formula; system; functional; remark; mean ICOHP per H-Ir bond, added H with 1 Ir neighbors [eV]; average covalent bond order ICOBI between H and Ir for newly added H bonded to 1 Ir
Ir(111) slab, initially bare, with H surface coverage of 15.7 atoms per square nanometre; 0.76 nm^2 surface supercell; r²SCAN+rVV10; from a provisional projection; -3.77; 0.63